Computed values

ordered Sc3.5In1.5N (space group I4/mmm), temperature: 300; HSE06 (remark: without scattering by electrons; metallic, and in good metals electrons carry most of the heat; the lattice part leaves out scattering by electrons, so may be too high); lattice contribution to the thermal conductivity at 300 K, maximum over all directions (Boltzmann transport, HSE06): 12.05 W m⁻¹ K⁻¹; HSE06-BTE average κ_lat at 300 K with no isotope scattering: 9.04 W m⁻¹ K⁻¹; a-axis lattice thermal conductivity at 300 K (BTE, HSE06): 12.05 W m⁻¹ K⁻¹; κ_lat along the b axis at 300 K from the phonon Boltzmann equation in HSE06: 12.05 W m⁻¹ K⁻¹; lattice thermal cond. κ_latt ∥ c (T = 300 K, HSE06, Boltzmann eq.): 2.95 W m⁻¹ K⁻¹
In2GeS (space group I-42d); HSE06; lattice contribution to the thermal conductivity at 300 K, maximum over all directions (Boltzmann transport, HSE06): 7.55 W m⁻¹ K⁻¹
copper manganese selenide (Cu4MnSe4) (space group I-42m), temperature: 300; HSE06 (remark: without scattering by electrons or spins, k-mesh untested; metallic, and in good metals electrons carry most of the heat; the lattice part leaves out scattering by electrons, so may be too high); lattice contribution to the thermal conductivity at 300 K, maximum over all directions (Boltzmann transport, HSE06): 2.31 W m⁻¹ K⁻¹; HSE06-BTE average κ_lat at 300 K with no isotope scattering: 2.21 W m⁻¹ K⁻¹; a-axis lattice thermal conductivity at 300 K (BTE, HSE06): 2.31 W m⁻¹ K⁻¹; κ_lat along the b axis at 300 K from the phonon Boltzmann equation in HSE06: 2.31 W m⁻¹ K⁻¹; lattice thermal cond. κ_latt ∥ c (T = 300 K, HSE06, Boltzmann eq.): 1.99 W m⁻¹ K⁻¹
InAl2N3 (space group Cmc21); HSE06; lattice contribution to the thermal conductivity at 300 K, maximum over all directions (Boltzmann transport, HSE06): 68.44 W m⁻¹ K⁻¹